{"compound": "La-Co-Al compound La2Co2Al", "space_group": "Immm, no. 71", "method": "HISS", "calculated band gap [eV]": 0.0}
{"compound": "V-Ir compound VIr", "space_group": "P2_1/m, no. 11", "method": "DFT (LDA)", "remark": "doubtful", "formation energy per atom [eV/atom]": -0.5}
{"compound": "A15 Nb3Au", "method": "DFT (r2SCAN)", "highest zone-center phonon frequency of the computed cell [cm^-1]": 212.9, "polycrystalline Poisson's ratio ν (Hill average)": 0.347, "longitudinal sound velocity vl (polycrystalline) [km s⁻¹]": 5.034, "shear sound speed (polycrystalline) [km s⁻¹]": 2.436, "elastic-constant Debye temperature TD [K]": 312.6, "experimental value": "Debye temperature = 280 K (A15, calorimetric)"}
{"compound": "In2SSe2", "space_group": "Cm, no. 8", "method": "DFT (r2SCAN)", "mean atomic volume [Å³/atom]": 29}
{"compound": "zirconium palladium germanide (ZrPdGe2)", "space_group": "P4/nmm, no. 129", "system": "on the lattice of ZrAuGe2", "method": "DFT (LDA)", "remark": "doubtful", "average DOS within approximately ±0.2 eV of the Fermi level [states/eV per atom]": 0.572}
{"compound": "HfPbGe2O8", "space_group": "P2/m, no. 10", "method": "HLE16", "average electron effective mass [m0]": 0.26}
{"compound": "barium strontium telluride (Ba4SrTe5)", "space_group": "R-3m, no. 166", "method": "SevenNet-0 (machine-learned potential)", "formation energy per atom [eV/atom]": -1.8}
{"compound": "Li2Na2STe", "space_group": "P4mm", "method": "DD-RSH-CAM", "calculated minimum direct band gap [eV]": 2.787}